Relaxed structures from a DFT study of Au on Al's site at the Sb core of the 90° Shockley partial in AlSb (F-43m)

They can include metastable forms and reference structures, such as a clean host or a free molecule. Learned potentials proposed many of the starting structures, and made any amorphous part.

The defect in the dipole's cell (Al287AuSb288), relaxed in r2SCAN:
576
Lattice="21.3824 -21.4636 0.0156 23.9224 21.4636 -0.0279 0 0 17.4789" pbc="T T T"
Sb 22.242 -18.337 0.012
Al 24.739 -17.428 0.015
Sb 17.056 -14.762 0.011
Sb 24.632 -14.752 0.01
Al 19.584 -13.859 0.013
Sb 11.956 -11.182 0.023
Sb 19.558 -11.176 0.01
Sb 27.095 -11.146 0.002
Al 22.086 -10.281 0.007
Sb 22.129 -7.601 0.008
Sb 29.637 -7.6 0
Al 9.376 -6.672 0.018
Al 17.094 -6.697 0.002
Al 24.655 -6.699 0.004
Al 32.149 -6.722 0.021
Sb 39.499 -4.167 0.006
Sb 9.283 -3.988 0.019
Sb 17.225 -4.018 -0.002
Sb 24.791 -4.019 0.001
Sb 32.236 -4.045 0.018
Al 4.177 -3.119 0.013
Al 19.793 -3.131 0.002
Sb 20.16 -0.468 -0.001
Al 1.233 0.456 0.02
Sb 38.556 3.047 0
Sb 23.025 3.122 -0.002
Sb 15.628 3.262 -0.005
Al 25.563 4.037 -0.003
Al 41.072 4.016 -0.011
Al 18.125 4.08 0.001
Sb 18.2 6.734 0.008
Sb 25.687 6.713 0.001
Sb 33.308 6.677 0.045
Al 20.704 7.61 0.001
Al 28.224 7.601 0.006
Al 35.862 7.567 0
Sb 13.213 10.258 -0.013
Sb 20.73 10.275 0.007
Sb 28.266 10.284 0.002
Al 15.718 11.125 0.027
Al 23.232 11.184 -0.003
Al 30.798 11.18 0.016
Sb 23.193 13.859 -0.006
Sb 30.773 13.868 -0.002
Al 18.196 14.648 0.002
Al 25.702 14.76 -0.009
Sb 25.587 17.436 -0.019
Al 20.555 18.308 -0.014
Sb 3.791 -0.451 0.086
Al 8.657 0.45 0.07
Al 33.269 3.974 0.086
Sb 15.693 13.783 0.071
Al 34.753 -3.183 0.222
Al 15.1 0.672 0.302
Sb 35.35 -0.579 0.746
Al 12.723 0.669 1.421
Sb 13.322 -3.895 2.026
Sb 37.94 -0.69 1.987
Al 13.262 -6.605 2.121
Sb 31.373 -0.491 2.121
Al 26.479 0.464 2.103
Sb 11.934 3.175 2.063
Al 7.06 4.087 2.142
Al 9.472 7.641 2.124
Sb 18.475 -18.329 2.189
Al 20.987 -17.423 2.196
Sb 20.865 -14.75 2.193
Sb 28.362 -14.717 2.172
Al 15.744 -13.898 2.195
Al 23.378 -13.854 2.191
Sb 15.747 -11.191 2.19
Sb 23.343 -11.179 2.188
Sb 30.829 -11.172 2.169
Al 18.287 -10.285 2.197
Al 25.852 -10.273 2.189
Al 33.348 -10.348 2.183
Al 10.695 -10.239 2.211
Sb 33.342 -7.702 2.186
Sb 18.334 -7.594 2.202
Sb 25.887 -7.601 2.187
Sb 10.71 -7.522 2.2
Al 20.878 -6.706 2.194
Al 28.4 -6.713 2.18
Sb 5.495 -3.993 2.206
Sb 21.015 -4.024 2.199
Sb 28.507 -4.037 2.176
Al 38.279 -3.325 2.207
Al 31.021 -3.163 2.191
Al 15.966 -3.077 2.162
Al 23.562 -3.115 2.182
Al 8.021 -3.048 2.242
Sb 23.914 -0.448 2.165
Al 19.03 0.45 2.213
Al 5.098 0.467 2.248
Al 42.795 0.468 2.151
Sb 4.603 3.121 2.183
Sb 19.291 3.12 2.188
Sb 26.826 3.13 2.174
Al 37.163 3.872 2.183
Al 21.805 4.025 2.186
Al 29.404 4 2.184
Al 14.382 4.153 2.155
Sb 37.128 6.6 2.177
Sb 21.926 6.698 2.186
Sb 29.499 6.692 2.186
Sb 14.448 6.794 2.187
Al 16.963 7.608 2.193
Al 24.44 7.612 2.185
Al 32.052 7.579 2.236
Sb 16.973 10.263 2.208
Sb 24.484 10.291 2.185
Sb 32.086 10.285 2.205
Al 19.476 11.146 2.195
Al 27.005 11.194 2.185
Sb 19.441 13.809 2.2
Sb 26.982 13.876 2.18
Al 21.927 14.737 2.182
Al 29.505 14.787 2.185
Sb 21.811 17.41 2.173
Al 24.296 18.328 2.166
Sb 23.941 21 2.169
Al 35.836 -6.845 2.297
Sb 16.526 -0.45 2.259
Sb 34.515 3.042 2.31
Sb 35.801 -4.196 2.421
Sb 7.703 -0.373 2.409
Al 33.838 0.438 2.661
Sb 12.767 -0.405 3.958
Al 38.938 0.45 4.248
Al 30.111 0.46 4.246
Sb 14.508 -7.524 4.341
Al 12.155 -3.011 4.267
Sb 27.599 -0.452 4.327
Sb 41.518 -0.464 4.291
Sb 15.552 3.12 4.318
Al 41.097 4.023 4.342
Al 10.736 4.128 4.274
Sb 10.718 6.782 4.298
Sb 22.248 -18.333 4.381
Al 24.746 -17.427 4.383
Sb 17.063 -14.76 4.375
Sb 24.624 -14.757 4.377
Al 19.591 -13.862 4.377
Al 27.122 -13.859 4.372
Sb 11.96 -11.19 4.388
Sb 19.564 -11.182 4.375
Sb 27.076 -11.194 4.371
Al 22.09 -10.287 4.374
Al 29.58 -10.32 4.359
Al 14.486 -10.237 4.365
Sb 29.578 -7.667 4.366
Sb 22.133 -7.609 4.372
Al 32.099 -6.882 4.372
Al 17.073 -6.664 4.384
Al 24.654 -6.702 4.369
Al 9.454 -6.551 4.39
Sb 32.096 -4.248 4.36
Sb 39.502 -4.12 4.416
Sb 17.171 -3.973 4.394
Sb 24.784 -4.027 4.364
Sb 9.481 -3.817 4.393
Al 4.151 -3.13 4.38
Al 19.763 -3.111 4.38
Al 27.308 -3.124 4.357
Sb 3.786 -0.459 4.376
Sb 20.143 -0.449 4.446
Al 15.271 0.439 4.422
Al 1.255 0.465 4.357
Al 22.705 0.454 4.382
Sb 23.036 3.121 4.368
Sb 30.663 3.097 4.39
Sb 38.557 3.107 4.356
Sb 8.241 3.259 4.357
Al 18.056 4.012 4.366
Al 25.573 4.034 4.359
Sb 33.317 6.645 4.441
Sb 18.168 6.683 4.376
Sb 25.7 6.716 4.364
Al 13.214 7.649 4.368
Al 20.678 7.577 4.371
Al 28.236 7.617 4.364
Al 35.87 7.557 4.369
Sb 20.717 10.246 4.373
Sb 13.208 10.296 4.373
Sb 28.29 10.308 4.365
Al 15.729 11.112 4.401
Al 23.218 11.168 4.37
Al 30.825 11.231 4.377
Sb 15.715 13.759 4.442
Sb 23.184 13.844 4.366
Sb 30.838 13.936 4.364
Al 18.195 14.679 4.391
Al 25.691 14.748 4.362
Sb 25.57 17.423 4.353
Al 20.558 18.33 4.352
Al 33.292 3.936 4.5
Al 34.519 -3.295 4.6
Al 8.811 0.67 4.678
Sb 34.003 -0.679 5.151
Al 11.184 0.662 5.801
Sb 31.345 -0.665 6.316
Sb 11.911 3.173 6.442
Sb 15.769 -11.156 6.547
Sb 30.831 -11.176 6.543
Al 13.259 -6.605 6.546
Sb 13.314 -3.893 6.537
Al 30.961 -3.296 6.535
Sb 37.915 -0.515 6.475
Al 26.452 0.482 6.531
Al 42.789 0.461 6.475
Al 14.405 4.048 6.514
Al 21.792 4.009 6.548
Al 29.378 4.033 6.546
Sb 14.434 6.713 6.535
Al 9.478 7.63 6.5
Al 24.436 7.599 6.549
Al 27.001 11.178 6.549
Sb 26.972 13.859 6.544
Al 21.928 14.742 6.549
Al 29.493 14.763 6.543
Sb 21.816 17.42 6.538
Al 24.302 18.337 6.538
Sb 23.967 21.014 6.515
Sb 18.458 -18.336 6.562
Al 20.976 -17.433 6.567
Sb 20.856 -14.757 6.567
Sb 28.36 -14.713 6.572
Al 23.371 -13.865 6.565
Al 15.793 -13.847 6.562
Sb 23.331 -11.189 6.563
Al 18.307 -10.273 6.559
Al 25.84 -10.289 6.554
Al 33.341 -10.324 6.575
Al 10.697 -10.244 6.572
Sb 33.336 -7.675 6.583
Sb 18.35 -7.591 6.553
Sb 25.864 -7.621 6.557
Sb 10.71 -7.528 6.57
Al 28.378 -6.756 6.554
Al 35.844 -6.847 6.637
Al 20.891 -6.705 6.556
Sb 28.447 -4.093 6.554
Sb 5.471 -4.023 6.557
Sb 21.026 -4.029 6.551
Al 38.229 -3.197 6.566
Al 7.988 -3.073 6.56
Al 23.571 -3.12 6.552
Al 15.928 -3.044 6.601
Sb 23.926 -0.456 6.558
Al 4.902 0.464 6.596
Al 18.834 0.451 6.619
Sb 4.597 3.135 6.557
Sb 19.266 3.108 6.555
Sb 26.814 3.144 6.551
Al 37.278 4.009 6.579
Al 7.066 4.093 6.571
Sb 21.92 6.686 6.553
Sb 29.489 6.716 6.556
Sb 37.189 6.697 6.556
Al 16.942 7.58 6.562
Al 32.04 7.602 6.593
Sb 16.967 10.24 6.583
Sb 24.481 10.277 6.551
Sb 32.082 10.3 6.566
Al 19.473 11.126 6.558
Sb 19.45 13.789 6.558
Sb 35.812 -4.197 6.713
Sb 7.399 -0.447 6.659
Sb 34.737 3.086 6.694
Sb 16.221 -0.372 6.769
Al 35.482 0.498 7.015
Sb 11.147 -0.435 8.319
Al 11.805 -3.04 8.629
Al 39.15 0.438 8.616
Al 30.338 0.463 8.607
Al 10.745 4.111 8.639
Al 27.117 -13.814 8.744
Sb 27.09 -11.151 8.742
Al 14.496 -10.267 8.738
Al 22.088 -10.28 8.748
Al 29.603 -10.278 8.728
Sb 14.54 -7.571 8.71
Sb 22.128 -7.6 8.748
Sb 29.626 -7.612 8.74
Al 17.096 -6.696 8.742
Al 24.653 -6.7 8.745
Sb 39.487 -4.138 8.721
Sb 17.226 -4.018 8.738
Sb 24.785 -4.02 8.743
Al 19.794 -3.13 8.742
Al 27.313 -3.112 8.736
Sb 20.161 -0.468 8.738
Sb 41.66 -0.473 8.69
Sb 27.748 -0.449 8.657
Al 22.692 0.456 8.724
Sb 8.3 3.131 8.727
Sb 23.023 3.121 8.736
Sb 30.689 3.12 8.705
Sb 15.627 3.262 8.735
Al 25.56 4.037 8.734
Al 41.103 4.031 8.736
Al 18.124 4.081 8.742
Sb 18.199 6.735 8.748
Sb 25.685 6.712 8.739
Sb 10.711 6.763 8.682
Al 13.218 7.608 8.719
Al 20.705 7.606 8.74
Al 28.222 7.603 8.742
Al 35.869 7.571 8.744
Sb 13.214 10.258 8.728
Sb 20.732 10.27 8.744
Sb 28.265 10.285 8.74
Al 23.233 11.183 8.736
Sb 23.195 13.859 8.734
Sb 30.773 13.869 8.736
Al 18.191 14.665 8.73
Al 25.704 14.76 8.731
Sb 25.59 17.437 8.723
Al 20.554 18.31 8.723
Sb 22.241 -18.336 8.755
Al 24.739 -17.429 8.757
Sb 17.064 -14.751 8.754
Sb 24.63 -14.754 8.751
Al 19.592 -13.854 8.754
Sb 11.958 -11.179 8.763
Sb 19.561 -11.172 8.751
Al 9.376 -6.673 8.758
Al 32.138 -6.747 8.762
Sb 32.199 -4.072 8.76
Sb 9.284 -3.99 8.76
Al 4.179 -3.118 8.755
Sb 3.795 -0.45 8.828
Al 8.656 0.45 8.813
Al 1.237 0.458 8.765
Sb 38.579 3.081 8.758
Al 33.3 3.957 8.819
Sb 33.319 6.661 8.768
Al 15.721 11.119 8.767
Al 30.797 11.183 8.752
Sb 15.698 13.776 8.81
Al 34.723 -3.279 8.952
Al 15.1 0.672 9.044
Sb 35.254 -0.667 9.46
Al 12.725 0.668 10.161
Sb 37.89 -0.678 10.682
Sb 13.323 -3.896 10.765
Sb 11.935 3.175 10.804
Sb 18.474 -18.329 10.944
Al 20.987 -17.423 10.943
Sb 20.864 -14.75 10.937
Sb 28.362 -14.717 10.912
Al 15.745 -13.898 10.94
Al 23.377 -13.854 10.933
Sb 15.747 -11.192 10.931
Sb 23.342 -11.179 10.93
Sb 30.829 -11.172 10.91
Al 18.287 -10.285 10.938
Al 25.851 -10.273 10.93
Al 33.348 -10.35 10.924
Sb 33.341 -7.703 10.93
Sb 18.333 -7.594 10.943
Sb 25.885 -7.601 10.928
Sb 10.71 -7.523 10.94
Al 20.877 -6.706 10.935
Al 28.399 -6.714 10.922
Al 13.263 -6.605 10.861
Sb 5.496 -3.994 10.947
Sb 21.014 -4.025 10.94
Sb 28.504 -4.039 10.92
Al 38.266 -3.32 10.926
Al 31.017 -3.166 10.943
Al 15.967 -3.076 10.902
Al 23.56 -3.115 10.926
Sb 31.333 -0.492 10.852
Sb 23.91 -0.449 10.908
Al 26.472 0.465 10.851
Al 42.79 0.468 10.901
Sb 4.603 3.121 10.924
Sb 19.292 3.119 10.928
Sb 26.826 3.13 10.907
Al 37.167 3.877 10.944
Al 21.805 4.024 10.926
Al 29.404 4.004 10.913
Al 7.06 4.087 10.884
Al 14.382 4.154 10.895
Sb 37.127 6.603 10.924
Sb 21.927 6.697 10.926
Sb 29.498 6.694 10.919
Sb 14.448 6.794 10.927
Al 9.472 7.64 10.865
Al 16.963 7.608 10.934
Al 24.44 7.611 10.925
Sb 24.485 10.29 10.924
Sb 32.087 10.282 10.935
Al 19.476 11.146 10.926
Al 27.005 11.193 10.924
Sb 19.441 13.809 10.922
Sb 26.982 13.875 10.92
Al 21.927 14.737 10.919
Al 29.506 14.786 10.924
Sb 21.81 17.41 10.908
Al 24.295 18.328 10.905
Sb 23.938 21 10.912
Al 10.695 -10.239 10.952
Al 35.84 -6.861 11.038
Al 8.022 -3.048 10.982
Sb 16.532 -0.451 10.998
Al 19.034 0.448 10.953
Al 5.1 0.467 10.992
Al 32.053 7.575 10.961
Sb 16.974 10.263 10.951
Sb 34.512 3.057 11.055
Sb 35.803 -4.214 11.162
Sb 7.703 -0.373 11.152
Al 33.781 0.472 11.356
Sb 12.772 -0.406 12.695
Al 12.157 -3.01 13.006
Sb 41.483 -0.473 13.023
Al 38.868 0.409 13.016
Al 30.116 0.462 13.005
Al 10.735 4.127 13.014
Sb 10.718 6.781 13.039
Sb 22.25 -18.333 13.124
Al 24.747 -17.425 13.124
Sb 17.051 -14.775 13.12
Sb 24.627 -14.755 13.118
Al 19.581 -13.87 13.12
Al 27.125 -13.854 13.112
Sb 11.958 -11.194 13.129
Sb 19.56 -11.188 13.116
Sb 27.082 -11.187 13.111
Al 22.086 -10.291 13.115
Al 29.587 -10.308 13.099
Al 14.483 -10.24 13.107
Sb 29.591 -7.652 13.107
Sb 22.132 -7.612 13.113
Sb 14.508 -7.526 13.081
Al 32.112 -6.856 13.115
Al 17.071 -6.665 13.124
Al 24.654 -6.702 13.111
Al 9.454 -6.551 13.129
Sb 32.131 -4.216 13.107
Sb 39.505 -4.143 13.124
Sb 17.171 -3.974 13.134
Sb 24.786 -4.027 13.107
Sb 9.482 -3.816 13.133
Al 4.15 -3.132 13.121
Al 19.762 -3.111 13.121
Al 27.31 -3.123 13.104
Sb 3.784 -0.46 13.117
Sb 27.602 -0.452 13.071
Al 1.253 0.464 13.099
Al 22.707 0.454 13.127
Sb 15.553 3.119 13.057
Sb 23.038 3.121 13.107
Sb 30.646 3.105 13.119
Sb 38.525 3.074 13.119
Sb 8.24 3.259 13.098
Al 18.057 4.012 13.106
Al 25.576 4.033 13.097
Al 41.069 4.005 13.093
Sb 18.169 6.683 13.116
Sb 25.702 6.715 13.103
Al 13.213 7.649 13.108
Al 20.678 7.578 13.109
Al 28.239 7.615 13.103
Al 35.862 7.552 13.119
Sb 20.716 10.248 13.109
Sb 13.207 10.295 13.114
Sb 28.291 10.307 13.104
Al 15.727 11.113 13.144
Al 23.218 11.168 13.109
Al 30.826 11.226 13.113
Sb 23.182 13.843 13.104
Sb 30.839 13.933 13.102
Al 18.197 14.664 13.115
Al 25.689 14.747 13.101
Sb 25.568 17.422 13.092
Al 20.554 18.327 13.086
Sb 20.145 -0.449 13.187
Al 15.273 0.437 13.159
Sb 33.305 6.658 13.168
Sb 15.712 13.76 13.19
Al 34.557 -3.236 13.332
Al 33.264 3.953 13.252
Al 8.814 0.67 13.421
Sb 34.118 -0.586 13.822
Al 11.184 0.662 14.533
Sb 31.429 -0.635 15.037
Sb 37.904 -0.634 15.229
Al 42.77 0.451 15.209
Sb 11.912 3.172 15.181
Al 9.479 7.633 15.238
Sb 23.955 21.013 15.25
Sb 18.45 -18.343 15.303
Al 20.969 -17.436 15.306
Sb 20.854 -14.76 15.306
Sb 28.361 -14.71 15.312
Al 15.766 -13.871 15.303
Al 23.369 -13.864 15.304
Sb 15.758 -11.173 15.287
Sb 23.334 -11.188 15.302
Sb 30.833 -11.172 15.283
Al 18.298 -10.283 15.298
Al 25.843 -10.284 15.294
Al 33.342 -10.318 15.314
Al 10.695 -10.244 15.313
Sb 33.338 -7.668 15.323
Sb 18.346 -7.598 15.293
Sb 25.873 -7.615 15.297
Sb 10.709 -7.528 15.31
Al 20.887 -6.709 15.296
Al 28.387 -6.741 15.295
Al 13.258 -6.606 15.286
Sb 28.474 -4.077 15.293
Sb 5.47 -4.026 15.296
Sb 21.025 -4.032 15.291
Sb 13.314 -3.894 15.276
Al 30.989 -3.256 15.278
Al 38.273 -3.262 15.306
Al 7.987 -3.072 15.298
Al 23.57 -3.121 15.293
Al 15.928 -3.045 15.341
Sb 23.933 -0.457 15.302
Al 4.901 0.463 15.337
Al 26.462 0.478 15.28
Sb 4.599 3.134 15.297
Sb 19.268 3.108 15.294
Sb 26.811 3.142 15.291
Al 37.177 3.933 15.326
Al 14.405 4.047 15.252
Al 21.794 4.011 15.288
Al 29.373 4.033 15.288
Al 7.066 4.095 15.31
Sb 37.162 6.65 15.299
Sb 14.435 6.712 15.274
Sb 21.92 6.689 15.293
Sb 29.488 6.716 15.297
Al 16.942 7.581 15.302
Al 24.438 7.598 15.288
Al 32.038 7.603 15.335
Sb 16.966 10.241 15.324
Sb 24.481 10.277 15.291
Sb 32.08 10.301 15.306
Al 19.472 11.127 15.296
Al 27.002 11.176 15.289
Sb 19.446 13.788 15.295
Sb 26.971 13.857 15.284
Al 21.925 14.74 15.287
Al 29.493 14.76 15.282
Sb 21.81 17.417 15.275
Al 24.297 18.337 15.275
Al 35.839 -6.821 15.38
Sb 7.396 -0.447 15.397
Al 18.835 0.452 15.359
Sb 34.605 3.065 15.439
Sb 35.813 -4.169 15.461
Sb 16.222 -0.373 15.508
Au 35.543 0.565 15.764
Sb 11.15 -0.433 17.054
Al 39.122 0.398 17.345
Al 30.384 0.458 17.336
Sb 14.539 -7.572 17.449
Al 11.806 -3.039 17.367
Sb 41.653 -0.479 17.427
Sb 27.779 -0.448 17.399
Al 10.745 4.112 17.376
Sb 10.711 6.763 17.42
Al 27.119 -13.81 17.483
Al 14.493 -10.269 17.476
Al 29.607 -10.269 17.468
Al 27.321 -3.106 17.47
Al 22.691 0.457 17.463
Sb 8.3 3.132 17.464
Sb 30.672 3.121 17.455
Al 13.218 7.608 17.457
